formula & space group & system & method & remark & electron effective mass [m_e] & measured \\
\hline
SrCaCu4O4 & I-4m2, #119 & shear strain of +6.75% between the [100] and [001] directions & mBJ & doubtful: the cells may differ in a second way, such as a distortion that only some of them made, so their differences needn't come from the stated change & 0.58 & - \\
Ba2Hf2ZrO8 & C2/m, #12 & - & PBEsol & - & 1.27 & - \\
CsZnP & P-6m2, #187 & uniaxially strained by -0.8% along [1-100] & r2SCAN+D3(BJ) & doubtful & 0.37 & - \\
CO2 & Pbcn, #60 & under 6 GPa & HSE06+D3 & - & 0.80 & - \\
KBaP & F-43m, #216 & +2.4% equibiaxial strain in (110) & r2SCAN & - & 0.27 & - \\
N & P6_3/mmc, #194 & +1% equibiaxial strain in (0001) & r2SCAN+D3(BJ) & - & 1.65 & - \\
Mo2VReTe8 & Imm2, #44 & +2% equibiaxial strain in (010) & r2SCAN+rVV10 & doubtful: the gap is so narrow that the bands may be inverted & 1.56 & - \\
C4O2S4 & P2_1/c, #14 & under 0.5 GPa & HISS & - & 1.89 & - \\
C9H14Cl6N2O4 & P2_1, #4 & - & LDA & - & 3.57 & - \\
C4Br2F6Te & C2/c, #15 & - & AM05 & - & 3.26 & - \\
ScAl3S4F4 & P3m1 & - & rVV10 & - & 0.99 & - \\
C34H54Se2 & P-1, #2 & - & LDA & doubtful & 6.48 & - \\
CsMg2Cd2As3 & Pmmm, #47 & - & PBEsol & - & 0.09 & - \\
cubic perovskite TlMnCl3 & - & - & PBEsol & - & 1.35 & - \\
Al6Se5S & P3m1, #156 & under 2 GPa & PBEsol+D3(BJ) & - & 0.41 & - \\
Ba4PbO5 & I4, #79 & in the Sr4PbO5 lattice & PBEsol & doubtful & 0.59 & - \\
C7H5IO2 & P21 & - & LDA & - & 4.31 & - \\
SbSe2 & C2/m, #12 & +1% equibiaxial strain in (001) & LDA & doubtful & 0.21 & - \\
Y4C3 & I-43d & - & mTASK & - & 0.26 & - \\
Li2ReBr6 & P-31m, #162 & - & rVV10 & not the ground state; doubtful & 2.18 & - \\
Zn3SiSe2F6 & P-3m1, #164 & - & r2SCAN+D3(BJ) & - & 0.38 & - \\
keatite (SiO2) & - & uniaxially strained by -4.5% along [110], zero transverse strain & PBEsol & - & 0.54 & SiO2 (amorphous): electron mass = 0.5 m_e (film, tunnelling effective mass, thermally grown thin oxide, Fowler-Nordheim tunnelling) \\
Ba2CdF6 & I4/mmm, #139 & - & r2SCAN & - & 0.57 & - \\
Y4Ag4Se3STe4 & Pm, #6 & shear strain of +1.8% between the [001] and [010] directions & HSE06 & doubtful & 0.58 & - \\
P4S9 & P2_1/c, #14 & uniaxially strained by -2% along [100] & HSE06+D3(BJ) & doubtful: the k-points may have missed a band edge, or a crossing of bands & 1.22 & - \\
orthorhombic BaSi2 & - & -0.75% equibiaxial strain in (010) & r2SCAN & - & 0.39 & - \\
Br & Cmce, #64 & under 4 GPa & HSE06+D3 & doubtful & 2.72 & - \\
AsSeF & P2_1, #4 & - & HISS & - & 0.48 & - \\
cotunnite HfO2 & Pnma, #62 & +1.5% equibiaxial strain in (001) & GLLB-SC & - & 0.90 & - \\
LaTlS2 & R-3m, #166 & - & optB88-vdW & - & 1.10 & - \\
CTe2 & Pbcn & +0.8% biaxial strain in the (001) plane & LDA & doubtful & 0.69 & - \\
V2OH2F2 & C2/c, #15 & shear strain of +2.4% between the [010] and [001] directions & r2SCAN+rVV10 & doubtful & 4.52 & - \\